Simulation summary

According to LAK on r2SCAN geometries, a Ga atom (bonded to 4 O; 3.78 Å from the defect) at interstitial H (charge +1; as a hydroxyl; nearest metals Zn at 2.4 Å, Zn at 2.4 Å, In at 2.7 Å, In at 2.7 Å and In at 2.7 Å) in underdense amorphous InGaZnO4 of density 5.24 g/cm³ (remark: such values missed their lab check; a learned potential made the glass) has a ⁷¹Ga quadrupole coupling constant (C_Q) of 13.3 MHz.